Computed values

[PBEsol] Zn₃GaAl₄ (R3̄m): B_0 = 82 GPa
[r²SCAN+rVV10] BaZnPbSb (I4/mmm): atomic volume = 31.0 Å³ per atom